Simulation summary

Q: What does r2SCAN+rVV10 give for an O vacancy in the near-interface region of amorphous HfO2 on a single WSe2 layer (2.0 Å into the amorphous HfO2 from interface 1, total charge +1, reaction: H in the O vacancy → the vacancy + H on a nearby anion) (remark: one path at one site in one model; only H's modes are counted; not checked against measurements)?
A: The change in forward barrier height due to zero-point energy, for hydrogen is -0.035 eV, the forward-barrier shift from zero-point motion with deuterium is -0.025 eV, the ZPE(transition state) − ZPE(final state) for hydrogen is -0.169 eV, the ΔZPE of the reverse barrier with deuterium is -0.119 eV, the ΔZPE of reaction for H is 0.133 eV and the ZPE(final state) − ZPE(initial state), D isotope is 0.094 eV.

Q: What does optB88-vdW//r2SCAN+rVV10 give for HfCl4 adsorbed on a full inhibitor layer of 3-hexyne (bound by hexyne → C6H9* + ½ H2; 2.8 per nm²) on bare TiN(100) (1.78 nm² cell) (remark: not checked against measurements; its electronic state is in doubt)?
A: The non-dissociative adsorption energy (negative if bound) is -0.55 eV.

Q: What does r2SCAN+rVV10 give for single Ca atom on unsupported single-vacancy (SV) graphene, one C removed and the 3 vacancy-edge atoms exchanged for N (at its adsorption site) (remark: this method missed its lab check)?
A: The out-of-plane distance from the centre plane of the sheet is 1.66 Å.

Task: estimate the DD-r2SCAN result for F on O's site next to a vacancy of O in monoclinic HfO2 (space group P21/c) (in its lowest form at each charge) (remark: not checked against measurements).
Answer: relaxation volume in charge state +1 with the Fermi level at the valence band maximum -1.9 Å3, defect relaxation volume in charge state +1 at EF = E_CBM -0.6 Å3, formation energy shift per percent of tensile biaxial (001) strain, q = +1, at EF = EV 21 meV/% and strain derivative of the defect formation energy under uniaxial tension along [100], charge state +1, Fermi level at the VBM 36 meV/%

Task: estimate the r2SCAN with HSE06 band edges result for interstitial Zn in α-quartz SiO2 (space group P3221) (remark: a lower state may be missing; a charge may not be stable; the host's gap may be too narrow; the carriers probably lie mostly on the host's atoms).
Answer: (0/+) donor level above the valence band 4.70 eV and (0/+) donor level below the conduction band 3.09 eV

Task: estimate the optB88-vdW//rev-vdW-DF2 result for the dissociation of adsorbed Cp into adsorbed cyclo[CCHCHCHCH] and an adsorbed H atom on Ni(111) (remark: the same calculation in rev-vdW-DF2 missed its lab check).
Answer: intrinsic activation energy of the surface step, from the adsorbed reactant 1.24 eV

Task: estimate the r2SCAN-D4//ωB97X-D3(BJ) result for the appearance of O⁺ from gaseous CrO2I2 under electron impact (co-products: CrOI2 + 2 e⁻) (remark: not checked against measurements; the double hybrid and the other functionals disagree).
Answer: 0 K thermochemical threshold energy 18.51 eV

Task: estimate the HSE06 result for a missing N atom in orthorhombic Si2N2O (space group Cmc2_1, No. 36) (spin-polarized, total moment 0 μB at charge state +1 and 1 μB at charge state 0) (remark: the same atoms are lower as another defect).
Answer: mass-weighted displacement ΔQ between charge states +1 and 0 3.15 amu^½ Å and largest atom displacement on changing charge state, +1/0 0.39 Å

Q: What does HSE06 on r2SCAN geometries give for an O atom (neighbours Ga at 1.80 Å (which has 4 O), Zn at 1.91 Å (4 O), Zn at 2.00 Å (4 O); 2.57 Å from the defect) at interstitial H (charge 0; as H on metal; nearest metals Zn at 1.7 Å, Zn at 1.7 Å, Ga at 2.5 Å, Zn at 2.9 Å and In at 3.4 Å) in amorphous In-Ga-Zn-O (In:Ga:Zn = 1:3:6) (remark: a learned potential made the glass; the structure isn't a minimum in HSE06; this form is never the stable one in HSE06)?
A: The local s spin magnetization inside the PAW sphere is 0.002 electrons and the spin-up minus spin-down p occupancy of the atom's PAW sphere is 0.078 electrons.

Q: What does r2SCAN give for a single N-for-O substitution in an amorphous oxide with cation composition In:Ga:Zn = 3:1:2 (O site originally coordinated by two Zn at 1.93 and 1.94 Å and one In at 2.05 Å) (remark: a learned potential made the glass; not checked against measurements, and a related check on crystals missed; a single hole may be bound too weakly; one site in one model)?
A: The correlation energy U including structural relaxation is 0.61 eV.

Q: What does transition-state theory on r2SCAN+rVV10 give for the reaction N-H* + Ru(EtCp)2 → N-Ru(EtCp)* + EtCpH (Ru(EtCp)2 = bis(ethylcyclopentadienyl)ruthenium) at a full inhibitor layer of butylamine (bound by BuNH2 → C4H11N*; 1.7 per nm²), less one molecule per cell, on a-Si3N4 with 4.3 NH2/nm² and 4.3 NH/nm² (supercell area 1.16 nm², p_gas = 10 Pa) (remark: not checked against measurements; an unconfirmed saddle; its edge-sharing tetrahedra may be unusually reactive; one patch of a glass that a learned potential made; the separated products may be too high; the slab has a lower form; with estimated vibrations)?
A: The log10 of the net turnover frequency in s⁻¹ at 150 °C, neglecting competing reactions is -20.7, the log10 of the net turnover frequency in s⁻¹ at 250 °C, neglecting competing reactions is -17.0 and the log10 of the net turnover frequency in s⁻¹ at 350 °C, neglecting competing reactions is -14.5.

Task: estimate the DD-r2SCAN result for a missing O atom in monoclinic ZrHfO4 (space group Pc, No. 7) (on the O sublattice with 2 Hf and 2 Zr neighbours, average bond length 2.19 Å, total magnetization 0 μB for q = 0 and 1 μB for q = -1, in a metastable structure at q = 0) (remark: such values missed their lab check).
Answer: structural relaxation energy of the q = 0 state from the atomic positions of the q = -1 state 0.89 eV, Huang–Rhys factor in charge state 0, starting from the geometry of charge state -1 23, accepting-mode phonon energy ħΩ for charge state 0, along the 0/-1 configuration coordinate 32 meV, structural relaxation energy of the q = -1 state from the atomic positions of the q = 0 state 0.77 eV, Huang–Rhys factor in charge state -1, starting from the geometry of charge state 0 19 and accepting-mode phonon energy ħΩ for charge state -1, along the 0/-1 configuration coordinate 30 meV

Task: estimate the scalar-relativistic r2SCAN result for an isolated pair of neutral In and I atoms (lowest electronic state found, classical scattering by the repulsive part of the potential, In striking I at rest, by laboratory energy) (remark: not checked against measurements).
Answer: nuclear stopping power per unit atomic number density at 190 eV 538 eV Å², nuclear stopping power per unit atomic number density at 571 eV 1050 eV Å², nuclear stopping power per unit atomic number density at 1905 eV 1990 eV Å² and nuclear stopping power per unit atomic number density at 5714 eV 3200 eV Å²

Q: What does transition-state theory on HSE06-D3(BJ)//r2SCAN+rVV10 give for bis(ethylcyclopentadienyl)ruthenium adsorbed on a full inhibitor layer of bis(dimethylamino)dimethylsilane (bound by SiMe2(NMe2)2 + H* → SiC4H12N* + C2H7N; 2.3 per nm²) on hydroxylated m-ZrO2(-111) with 4.5 bridging OH/nm² (lateral cell area: 1.33 nm²) (remark: not checked against measurements; the reference layer relaxed to a lower form; with estimated vibrations)?
A: The log10 of the molecular desorption rate constant in s⁻¹ at 150 °C is 11.8.

Q: What does HSE06 (relaxed in HSE06) give for a-In-Ga-Zn-O (In:Ga:Zn = 5:1:3) containing an O_i defect (at a site where it rests at charge 0 as a peroxide ion, with O bonded to In at 2.15 Å, In at 2.15 Å, Ga at 2.33 Å, and O bonded to Ga at 1.91 Å, In at 2.51 Å, Fermi level at the conduction band minimum, against ½O2) (remark: a learned potential made the glass; not checked against measurements, and a related check on crystals missed; one site in one model)?
A: The defect formation energy, q = 0 is 0.79 eV, the defect formation energy, q = -1 is 0.39 eV and the defect formation energy, q = -2 is -0.65 eV.

Task: estimate the scalar-relativistic r2SCAN result for an isolated neutral Cr–W atom pair (lowest state found, a positive value means W is the positive end of the dipole).
Answer: dipole moment with the atoms 0.3 Å apart 0.48 D, dipole moment with the atoms 0.35 Å apart 0.89 D, dipole moment with the atoms 0.4 Å apart -0.50 D, dipole moment with the atoms 0.45 Å apart -3.34 D, dipole moment with the atoms 0.5 Å apart 0.99 D and dipole moment with the atoms 0.6 Å apart 0.26 D